DFT results

Calculations on carbon ditelluride [Pbcn, #60] with r2SCAN+rVV10 yield an energy relative to the Pa-3 phase of 1.07 meV atom⁻¹.
With r2SCAN+D3(BJ), we obtain for P [Pm-3m] an energy relative to the Pa-3 phase of -817.1 meV atom⁻¹.
With LDA (VWN), we obtain for MgSe2 [P63/mmc] (remark: doubtful: it includes the strain energy of another functional's geometry) an energy relative to the Pa-3 phase of 529.9 meV atom⁻¹.
With N12-SX, we obtain for carbon dioxide [Fm-3m, #225] (remark: doubtful: it includes the strain energy of another functional's geometry) an energy relative to the Pa-3 phase of 4227 meV atom⁻¹.
With DFT-LDA, we obtain for zinc peroxide [P42/mnm, #136] (remark: doubtful: it includes the strain energy of another functional's geometry) an energy relative to the Pa-3 phase of 513.3 meV atom⁻¹.